[PBEsol] BaH₂ (barium hydride) in Pnma, #62, Sc_Ba, 1 in every 8 substituted (remark: doubtful): total magnetization of the cell = 0.995 Bohr magnetons
[r2SCAN] intermetallic MnFe₆Co in Amm2, #38: density of states N(E) averaged over approximately EF ± 0.4 eV = 0.782 states/eV per atom, spin polarization P close to the Fermi level = 3.24 %, largest local spin magnetic moment μ_spin = 2.697 Bohr magnetons
[PBEsol] yttrium aluminum nitride (YAl₂N₃) in P2₁/m, #11, (100) facet, 16.7 Å thick film: work function φ = 2.97 eV
[PBEsol] intermetallic W₄Mo in C2/m, #12, (100) facet, 6.4 Å thick film: average distance from each atom to its closest neighbor = 2.607 Å, film thickness t from the outermost nuclear positions = 4.851 Å, shortest interatomic distance = 2.560 Å